a free-standing (111) film of 5 cation layers cut from polar orthorhombic (Pca21) ZrO2, polar axis c, with 5 H2O taken up on each face per 46 Å² cell / one-shot HSE06 on r2SCAN+rVV10 orbitals and geometries (remark: not checked against measurements; some molecules are loosely bound and turn easily; sensitive to the arrangement of H; the k-mesh can miss a band edge) / ionization energy (IE) of the surface toward which the polarization points 5.64 eV / IP (P⁻ surface) 7.70 eV / Eea (positively polarised face) 0.98 eV / electron affinity (negative polarization face) 3.04 eV / computed E_gap (counting any surface states) 4.66 eV
m-HfO2(-111) surface with mixed hydroxylation, 2.3 bridging and 2.3 terminal OH per nm², reaction O-H* + MoF6 → O-MoF5* + HF (first ligand exchange), 1.31 nm² cell / r2SCAN+rVV10 (remark: not checked against measurements) / reaction energy at the most stable site found, from separated reactants to separated products -2.19 eV